PtPdSi$_2$ (#11), neutral point defect V$_\text{Pd}$, 32-atom cell, from the pure elements by GGA-PBEsol (remark: doubtful) => defect formation enthalpy ΔH$_f$ 1.84 eV
Li6AgZn (R-3m), neutral Li interstitial, 32-atom cell, from the pure elements by PW91 (remark: doubtful: it includes the strain energy of another functional's geometry) => defect formation enthalpy ΔH$_f$ 0.97 eV